Calculated properties

Crystal & Space group & System & Method & Surface energy [J/m²] \\
\hline
ZrNiGe(001) slab & Pnma & film thickness 14.6 Å & r2SCAN & 2.5 \\
PbSnPo$_{2}$(11$\bar{2}$0) slab & R$\bar{3}$m & film thickness 6.9 Å & r2SCAN & 0.4 \\
In$_{4}$AlAs$_{2}$Sb$_{3}$(100) slab & Imm2 & film thickness 8.9 Å & r2SCAN & 0.5 \\
NbMo$_{2}$Al$_{8}$(100) slab & C2/m & film thickness 13.6 Å & SevenNet-0 (machine-learned potential) & 1.5 \\